Computed values

| compound | symmetry | system | functional | remark | result |
|---|---|---|---|---|---|
| La4SnAsS2 | P2/m | Pb-for-As substitution (Pb(As)), 1 out of 4 | DFT (LDA) | doubtful: it includes the strain energy of another functional's geometry | substitution energy 2.19 eV |
| CrV2WN4 | P-6m2 | neutral N vacancy (next to 3 Cr and 3 V), 32-atom cell, from the pure elements | DFT-PBEsol | - | formation energy 2.43 eV |